## monoclinic K2YPuTe4 (space group P2/m, #10)
r²SCAN+rVV10 results
3p orbital population per K atom (occupied states): 6.0
occupied K 3p band centre relative to the VBM: -14.00 eV
4d orbital population per Y atom (occupied states): 1.8
6d orbital population per Pu atom (occupied states): 2.1
5f orbital population per Pu atom (occupied states): 5.3
occupied Pu 5f band centre relative to the VBM: -0.71 eV

## monoclinic LaGaGe (space group Cc, #9)
r2SCAN results
color coordinate L*: 73
CIE a*: 3
colour coordinate b*: -1
C*: 3

## ZrIr2Si2 (space group P4/nmm)
r2SCAN results
Zr 4d PDOS at E_F (states/eV/Zr atom): 1.39
Ir 5d PDOS at E_F (states/eV/Ir atom): 0.33
Si 3p PDOS at E_F (states/eV/Si atom): 0.19

## tetragonal K4Ge9O20 (space group I4_1/a, #88)
r2SCAN results
formation energy relative to the convex hull: 0.0 meV atom⁻¹
cohesive energy E_c: 4.81 eV per atom
theoretical density: 4.00 g cm⁻³

## Tl2PbPo2 (space group R-3m)
r²SCAN+rVV10 results
calculated E_g: 0.54 eV

## SrCaYRuO6 (space group Pc)
r2SCAN results
single-crystal elastic constant C11: 231 GPa
single-crystal elastic constant C12: 130 GPa
single-crystal elastic constant C13: 88.5 GPa
single-crystal elastic constant C22: 248 GPa
single-crystal elastic constant C23: 81.3 GPa
single-crystal elastic constant C33: 275 GPa

## La3AcCu2O8 (space group P4mm)
r2SCAN results
formation energy relative to the convex hull: 11 meV atom⁻¹
cohesive energy E_c: 6.13 eV per atom
theoretical density: 7.25 g cm⁻³
DFT+SOC formation energy: -2.852 eV per atom

## FrLaS2 (space group P63/mmc)
r²SCAN+rVV10 results
mean atomic volume: 33.0 Å³ per atom